trigonal Ga2InP3 (P3m1), titanium at the gallium position (site 1 of 2), 1 in 8 / B3LYP / computed gap between filled and empty levels 0.000 eV